First-principles data

r²SCAN run on indium gallium oxide (amorphous, 1 In per 2 Ga), In atom (bonded to 5 O; 2.61 Å from the defect) at interstitial H (charge -1; as a hydroxyl; nearest metals Ga at 2.5 Å, Ga at 2.6 Å, In at 2.6 Å, Ga at 2.8 Å and In at 2.8 Å) (remark: such values missed their lab check, which had only other elements; a learned potential made the glass; metals trap two of the electrons, and in HSE06 such forms are almost never as stable as charge +1; includes a lasting rearrangement of the glass) finished: C_Q(¹¹⁵In) = 183 MHz, ηQ = 0.58
LAK on r2SCAN geometries run on amorphous In-Zn oxide (In:Zn = 5:1), In atom (bonded to 6 O; 2.81 Å from the defect) at interstitial H (charge +1; as a hydroxyl; nearest metals In at 2.4 Å, In at 2.6 Å, Zn at 2.8 Å, In at 2.8 Å and In at 2.8 Å) (remark: such values missed their lab check, which had only other elements; a learned potential made the glass) finished: C_Q(¹¹⁵In) = 166 MHz
r²SCAN run on amorphous In-Ga-Zn oxide (In:Ga:Zn = 2:1:2), In atom (bonded to 5 O at 2.09 to 2.25 Å), defect-free, quenched sample 6 (remark: such values missed their lab check, which had only other elements; a learned potential made the glass) finished: C_Q(¹¹⁵In) = 159 MHz, ηQ = 0.85
r²SCAN run on amorphous In-Zn oxide (In:Zn = 1:2), In atom (bonded to 6 O; 2.87 Å from the defect) at interstitial H (charge -1; as H on metal; nearest metals In at 1.8 Å, Zn at 1.9 Å, Zn at 2.1 Å, In at 2.9 Å and In at 2.9 Å) (remark: such values missed their lab check, which had only other elements; a learned potential made the glass; usually not the lowest form at this charge; the sign means little, as η is near 1) finished: C_Q(¹¹⁵In) = 101 MHz, ηQ = 0.91
LAK on r2SCAN geometries run on a-In–Ga–Zn–O with cation ratio In:Ga:Zn = 2:1:3, In atom (bonded to 6 O; 3.95 Å from the defect) at an O vacancy holding two H (charge +2; as one H on metal and a hydroxyl; the missing O was bonded to 1 Ga and 3 Zn; nearest metals Zn at 1.9 Å, Zn at 2.0 Å, Zn at 2.3 Å, Ga at 3.1 Å and Zn at 3.4 Å) (remark: such values missed their lab check, which had only other elements; a learned potential made the glass) finished: C_Q(¹¹⁵In) = 242 MHz
HSE06 on r2SCAN geometries run on indium gallium oxide (amorphous, 1 In per 1 Ga), In atom (bonded to 5 O; 3.53 Å from the defect) at an O vacancy holding two H (charge +2; as one H on metal and a hydroxyl; the missing O was bonded to 3 Ga; nearest metals Ga at 1.9 Å, Ga at 2.0 Å, Ga at 2.4 Å, In at 3.3 Å and Ga at 3.3 Å) (remark: such values missed their lab check, which had only other elements; a learned potential made the glass; the sign means little, as η is near 1) finished: C_Q(¹¹⁵In) = -248 MHz
r²SCAN run on a-In–Ga–Zn–O with cation ratio In:Ga:Zn = 3:2:1, In atom (bonded to 6 O; 3.53 Å from the defect) at an O vacancy with one H 2.8 Å away (charge -1; as H on metal; the missing O was bonded to 4 In; the metals nearest to the vacant site are In at 1.7 Å, In at 2.0 Å, In at 2.2 Å, In at 2.4 Å and Ga at 3.4 Å) (remark: such values missed their lab check, which had only other elements; a learned potential made the glass; it may ionize in a larger cell; metals trap two of the electrons, and in HSE06 such forms are almost never as stable as charge +1; the sign means little, as η is near 1) finished: C_Q(¹¹⁵In) = 156 MHz, ηQ = 0.99
r²SCAN run on a-In–Ga–Zn–O with cation ratio In:Ga:Zn = 3:1:2, In atom (bonded to 5 O; to 6 O without the defect; 2.54 Å from the defect) at an O vacancy holding two H (charge 0; as two H on metals; the missing O was bonded to 4 In; nearest metals In at 2.1 Å, In at 2.2 Å, In at 2.5 Å, In at 2.5 Å and Ga at 3.6 Å) (remark: such values missed their lab check, which had only other elements; a learned potential made the glass) finished: C_Q(¹¹⁵In) = 230 MHz, ηQ = 0.66
HSE06 on r2SCAN geometries run on a-In–Ga–Zn–O with cation ratio In:Ga:Zn = 10:1:1, In atom (bonded to 6 O; 3.86 Å from the defect) at interstitial H (charge +1; as a hydroxyl; nearest metals Zn at 2.5 Å, In at 2.8 Å, In at 2.9 Å, In at 2.9 Å and In at 3.0 Å) (remark: such values missed their lab check, which had only other elements; a learned potential made the glass) finished: C_Q(¹¹⁵In) = -274 MHz
HSE06 on r2SCAN geometries run on amorphous In-Ga oxide (In:Ga = 3:1), In atom (bonded to 6 O; to 5 O without the defect; 3.69 Å from the defect) at an O vacancy holding one H (charge +1; as H on metal; the missing O was bonded to 4 In; nearest metals In at 2.2 Å, In at 2.3 Å, In at 2.3 Å, In at 2.4 Å and In at 3.6 Å) (remark: such values missed their lab check, which had only other elements; a learned potential made the glass; the sign means little, as η is near 1) finished: C_Q(¹¹⁵In) = 186 MHz
LAK on r2SCAN geometries run on amorphous In2O3, In atom (bonded to 5 O; 2.88 Å from the defect) at interstitial H (charge -1; as H on metal; nearest metals In at 1.9 Å, In at 2.7 Å, In at 2.9 Å, In at 3.1 Å and In at 3.2 Å) (remark: such values missed their lab check, which had only other elements; a learned potential made the glass; usually not the lowest form at this charge) finished: C_Q(¹¹⁵In) = -205 MHz
r²SCAN run on indium zinc oxide (amorphous, 2 In per 1 Zn), In atom (bonded to 6 O; 3.79 Å from the defect) at an O vacancy holding one H (charge -1; as H on metal; the missing O was bonded to 3 In; nearest metals In at 1.8 Å, In at 2.1 Å, In at 2.7 Å, In at 3.5 Å and In at 3.6 Å) (remark: such values missed their lab check, which had only other elements; a learned potential made the glass; it may ionize in a larger cell; metals trap two of the electrons, and in HSE06 such forms are almost never as stable as charge +1) finished: C_Q(¹¹⁵In) = -126 MHz, ηQ = 0.58
LAK on r2SCAN geometries run on a-In–Ga–Zn–O with cation ratio In:Ga:Zn = 2:3:1, In atom (neighbours O at 2.09, 2.13, 2.16 and 2.45 Å; H at 1.74 Å; nearest metal Zn at 3.29 Å; 1.74 Å from the defect) at interstitial H (charge -1; as H on metal; nearest metals In at 1.7 Å, Zn at 2.7 Å, Zn at 2.9 Å, Ga at 3.3 Å and Ga at 3.8 Å) (remark: such values missed their lab check, which had only other elements; a learned potential made the glass; usually not the lowest form at this charge; includes a lasting rearrangement of the glass) finished: C_Q(¹¹⁵In) = -379 MHz, ηQ = 0.18
HSE06 on r2SCAN geometries run on low-density non-crystalline InGaZnO4 (mass density 5.53 g/cm³), In atom (bonded to 6 O; 3.68 Å from the defect) at an O vacancy holding two H (charge 0; as two H on metals; the missing O was bonded to 3 In and 1 Ga; nearest metals Ga at 1.9 Å, In at 2.3 Å, In at 2.4 Å, In at 2.8 Å and Zn at 3.3 Å) (remark: such values missed their lab check, which had only other elements; a learned potential made the glass; includes a lasting rearrangement of the glass) finished: C_Q(¹¹⁵In) = -214 MHz
LAK on r2SCAN geometries run on a-In–Ga–Zn–O with cation ratio In:Ga:Zn = 4:1:1, In atom (with a share of the trapped electrons; neighbours O at 2.09, 2.10, 2.21 and 2.29 Å; nearest metal In at 2.97 Å; 1.62 Å from the defect) at an O vacancy (charge 0; the missing O was bonded to 4 In; nearest metals In at 1.6 Å, In at 1.9 Å, In at 2.0 Å, In at 2.7 Å and In at 3.6 Å) (remark: such values missed their lab check, which had only other elements; a learned potential made the glass) finished: C_Q(¹¹⁵In) = -204 MHz, ηQ = 0.65
HSE06 on r2SCAN geometries run on amorphous In-Ga oxide (In:Ga = 2:1), In atom (bonded to 5 O; to 6 O without the defect; 2.64 Å from the defect) at an O vacancy (charge 0; the missing O was bonded to 2 In and 1 Ga; nearest metals Ga at 1.6 Å, In at 1.9 Å, In at 2.6 Å, Ga at 3.1 Å and In at 3.6 Å) (remark: such values missed their lab check, which had only other elements; a learned potential made the glass) finished: C_Q(¹¹⁵In) = 254 MHz
HSE06 on r2SCAN geometries run on a-In–Ga–Zn–O with cation ratio In:Ga:Zn = 2:1:1, In atom (bonded to 5 O; 2.79 Å from the defect) at an O vacancy with one H 2.3 Å away (charge -1; as H on metal; the missing O was bonded to 1 In and 2 Ga; the metals nearest to the vacant site are Ga at 1.7 Å, In at 1.7 Å, Ga at 2.2 Å, Zn at 3.2 Å and In at 3.2 Å) (remark: such values missed their lab check, which had only other elements; a learned potential made the glass; it may ionize in a larger cell; metals trap two of the electrons, and in HSE06 such forms are almost never as stable as charge +1) finished: C_Q(¹¹⁵In) = 264 MHz
HSE06 on r2SCAN geometries run on amorphous In-Ga-Zn oxide (In:Ga:Zn = 1:3:2), In atom (bonded to 6 O at 2.10 to 2.38 Å), defect-free, quenched sample 8 (remark: such values missed their lab check, which had only other elements; a learned potential made the glass) finished: C_Q(¹¹⁵In) = -156 MHz
HSE06 on r2SCAN geometries run on amorphous In-Ga-Zn oxide (In:Ga:Zn = 1:2:1), In atom (bonded to 5 O at 2.05 to 2.33 Å), defect-free, quenched sample 6 (remark: such values missed their lab check, which had only other elements; a learned potential made the glass) finished: C_Q(¹¹⁵In) = -172 MHz
HSE06 on r2SCAN geometries run on a-In–Ga–Zn–O with cation ratio In:Ga:Zn = 5:1:3, In atom (with a share of the trapped electrons; neighbours O at 2.18, 2.19, 2.28, 2.31 and 2.52 Å; nearest metal In at 2.91 Å; 1.89 Å from the defect) at an O vacancy with one H 2.5 Å away (charge -1; as H on metal; the missing O was bonded to 2 In, 1 Ga and 1 Zn; the metals nearest to the vacant site are In at 1.8 Å, In at 1.9 Å, In at 2.7 Å, In at 3.3 Å and Ga at 3.6 Å) (remark: such values missed their lab check, which had only other elements; a learned potential made the glass; it may ionize in a larger cell; metals trap two of the electrons, and in HSE06 such forms are almost never as stable as charge +1; the sign means little, as η is near 1) finished: C_Q(¹¹⁵In) = -251 MHz, ηQ = 0.91
r²SCAN run on a-In–Ga–Zn–O with cation ratio In:Ga:Zn = 5:1:6, In atom (bonded to 6 O at 2.15 to 2.39 Å), pristine, quenched model 5 (remark: such values missed their lab check, which had only other elements; a learned potential made the glass) finished: C_Q(¹¹⁵In) = 227 MHz, ηQ = 0.56